| compound | method | remark | hopping barrier along the easiest diffusion direction [eV] |
|---|---|---|---|
| isolated Pb atom on 2×1-reconstructed Si(100) with each dimer atom capped by one H | rev-vdW-DF2 | the same calculation in r2SCAN+rVV10 missed its lab check on barriers; the saddle is unconfirmed; assumes that the spin changes freely along the path | 1.512 |